Simulation summary

[GFN1-xTB (tight binding)] PbGe8Si3 in #156 (remark: without LO-TO splitting): highest zone-center phonon = 371 cm-1
[DFT-PBEsol] Bi2BaNa4 in #166: bulk modulus = 22 GPa
[DFT-PBEsol] chalcopyrite silver indium telluride, under 1 GPa: lowest optical phonon at the zone centre (negative if imaginary) = 26.93 cm⁻¹
[vdW-DF] MgGeBi2 in #122: volume = 38.0 Å³/atom
[DFT (r2SCAN)] Ti2SiC in P4/mmm, -0.5% uniaxial strain along [100] (remark: doubtful): lowest optical phonon at the zone centre (negative if imaginary) = -74.65 cm⁻¹
[DFT (LDA)] Sn3InO in Pm-3m, +2% biaxial strain in the (001) plane, other dimensions held: calculated band gap = 0.00 eV
[SCAN+rVV10] AuK3Rb2O2Te in #25: volume = 30.8 Å³/atom
[DFT (r2SCAN)] Al3PtNi2 in #65, in the Ni2CuAl3 lattice: lowest optical phonon at the zone centre (negative if imaginary) = 97.27 cm⁻¹
[TASK] Ga2MnS2Se2 in #1: largest spin moment on one atom = 4.457 μB
[DFT (r2SCAN)] ditungsten carbide in #140: lattice constant a = 5.270 Å, lattice constant c = 5.149 Å, density = 17.63 g/cm³, mean distance to the nearest neighbour = 2.328 Å, mean distance from C to its 10 nearest neighbours = 2.377 Å [experimental value: W2C (β): density = 17.2 g/cm³]
[DFT-PBEsol] GaTiSi in #63, under 12 GPa: calculated band gap = 0.00 eV
[HISS] AuAgTe2 in #12 (remark: doubtful: it relaxed to a cell whose proportions differ from the given one's by over 8%): density of states within about 0.2 eV of the Fermi level = 0.102 states/eV per atom
[hybrid DFT (HSE06)] AlAuZr in #216: calculated smallest direct gap = 0.900 eV
[CAM-B3LYP] AgAcOS in #129: volume = 20.7 Å³/atom
[WC] platinum, under uniaxial strain of +3% in the [111] direction: density of states within about 0.2 eV of the Fermi level = 1.788 states/eV per atom, mean Fermi velocity = 4.231 10⁵ m/s, Drude plasma energy (mean over directions) = 8.750 eV, Drude plasma energy (in the basal plane) = 9.025 eV, Drude plasma energy (along c) = 8.173 eV, resistivity times mean free path, ρλ (mean over directions) = 3.622 10⁻¹⁶ Ω m² [experimental value: unstrained Pt (Fm-3m): plasma energy = 6.6 eV (300 K, infrared Drude fit); unstrained Pt (fcc, Fm-3m): plasma energy = 5.15 eV (optical)]
[LAK] MgPb2N6C6O6 in #148 (remark: doubtful: it includes the strain energy of another functional's geometry): formation energy = -0.99 eV/atom